{"compound": "Cmce P(010) on Pm-3m LaAlO3(110)", "method": "r2SCAN+rVV10 with HSE06 band edges", "valence offset (film less substrate) [eV]": 2.66, "conduction offset (film less substrate) [eV]": -1.82}
{"compound": "Fm-3m lead sulfide (111) on a R3m molybdenum disulfide (0001) substrate", "method": "r2SCAN+rVV10 with HSE06 band edges", "valence offset (film less substrate) [eV]": 1.12}
{"compound": "R-3c iridium trifluoride (0001) on a R-3m Ba3As2O8 (0001) substrate", "method": "r2SCAN+rVV10 with HSE06 band edges", "valence offset (film less substrate) [eV]": 1.77, "conduction offset (film less substrate) [eV]": -1.27}
{"compound": "Fm-3m strontium fluoride (110) on a Fd-3m calcium pyroniobate (110) substrate", "method": "r2SCAN+rVV10 with HSE06 band edges", "valence offset (film less substrate) [eV]": -3.79, "conduction offset (film less substrate) [eV]": 2.36}
{"compound": "Fm-3m hafnium oxide (111) on a R3m indium monoselenide (0001) substrate", "method": "r2SCAN+rVV10 with HSE06 band edges", "valence offset (film less substrate) [eV]": -2.27, "conduction offset (film less substrate) [eV]": 2.04}
{"compound": "R-3m KHoS2(10-14) on Fm-3m Li2Se(110)", "method": "r2SCAN+rVV10 with HSE06 band edges", "remark": "4f levels left out", "valence offset (film less substrate) [eV]": -0.40, "conduction offset (film less substrate) [eV]": -0.90}
{"compound": "F-43m indium phosphide (100) on an I-42d copper aluminum ditelluride (001) substrate, fit 2", "method": "r2SCAN+rVV10 with dielectric-dependent hybrid r2SCAN band edges", "remark": "not checked against measurements", "valence offset (film less substrate) [eV]": -0.79, "conduction offset (film less substrate) [eV]": -1.48}
{"compound": "F-43m zinc telluride (100) on an I-42d cadmium tin arsenide (100) substrate, fit 3", "method": "HSE06", "remark": "not checked against measurements", "valence offset (film less substrate) [eV]": -0.50, "conduction offset (film less substrate) [eV]": 1.35}